Calculated properties

Within r2SCAN+rVV10, potassium titanium oxide (K2Ti2O5) (space group No. 12) is found to have an energy of formation of -2.95 eV per atom.
Within DFT (r2SCAN), ScPt2In2 intermetallic (space group No. 59) is found to have a density of 10.95 g/cm³, an energy above competing phases of 10 meV/atom, a cohesive energy of 4.93 eV/atom and a states at Fermi level of 0.46 per eV per atom.